With PET-MAD-S 1.6 (machine-learned potential), we obtain for WTiN2 (No. 156) an energy relative to the P-6m2 order with 8% unlike pairs of -81.14 meV/atom. Calculations on MoWN2 (P3m1) with WC (remark: doubtful: it includes the strain energy of another functional's geometry) yield an energy relative to the P-6m2 order with 8% unlike pairs of -7.418 meV/atom.